Compound & Space group & Case & Method & Result \\
\hline
TiZnAu & I4mm & - & r2SCAN meta-GGA & volume 16.1 Å³/atom \\
Ru5Ni2Si2Ge2 & P3m1 & - & PET-OMat-S (machine-learned potential) & formation energy -0.20 eV/atom \\
Sr2SnGeP4 & No. 82 & - & GW (G0W0 from HSE06) & computed smallest direct gap 2.123 eV \\
Be2Zn5S5Se2 & R3m & - & r2SCAN meta-GGA & hole mass (harmonic mean over directions) 0.491 m_e \\
Ta2InSe2S2 & Cc & Cc order with 57% unlike pairs & r2SCAN meta-GGA & density of states within about 0.4 eV of the Fermi level 0.339 states/eV per atom; energy relative to the Imm2 order 4.352 meV/atom \\
TaW3Se6Te2 & No. 187 & - & DFT-LDA & density of states within about 0.4 eV of the Fermi level 0.259 states/eV per atom \\
Sc2Bi2TeSe & No. 99 & - & r2SCAN meta-GGA & density of states within about 0.2 eV of the Fermi level 0.129 states/eV per atom \\
Hf3WS6Se2 & No. 12 & - & r2SCAN+rVV10 & density 6.800 g/cm³; mean distance to the nearest neighbour 2.511 Å; lattice constant a 24.64 Å; lattice constant b 3.551 Å; lattice constant c 6.165 Å; β of the conventional cell 104.4 ° \\
V2TiZr2N5 & No. 160 & - & MACE-MPA-0 (machine-learned potential) & lowest optical phonon at the zone centre (negative if imaginary) 86.76 cm⁻¹ \\
Ti4Rh4Sb3As & No. 215 & - & HSE06 hybrid DFT & computed band gap 1.55 eV \\
Fe2Ga2Se5 & P-3m1 & on the lattice of Fe2Ga2S5 & rVV10 & elastic constant C44 20.87 GPa; largest spin moment on one atom 2.452 μB \\
NaAg2YCl6 & No. 146 & - & HSE06 hybrid DFT & computed smallest direct gap 4.282 eV \\
Pt4Ag3Sn & No. 139 & +1.2% (110) biaxial strain & r2SCAN meta-GGA & volume 16.7 Å³/atom \\
AgNiRhCl6 & No. 162 & - & PBEsol+SOC & net magnetic moment 0.22 μB/atom \\
TiMo2TaSi4 & No. 25 & -2.4% (100) biaxial strain & r2SCAN meta-GGA & lattice constant a 3.208 Å; lattice constant b 7.767 Å; lattice constant c 4.670 Å; density 7.607 g/cm³; mean distance to the nearest neighbour 2.576 Å; shortest distance from Si to its first shell of neighbours 2.562 Å \\
CuSnBiSb & No. 6 & - & MACE-MPA-0 (machine-learned potential) & shear modulus (Hill average) 10.90 GPa; Young's modulus (Hill average) 30.16 GPa; Poisson's ratio (Hill average) 0.384; longitudinal speed of sound in a polycrystal 2.932 km/s; transverse speed of sound in a polycrystal 1.274 km/s; elastic Debye temperature 135.4 K \\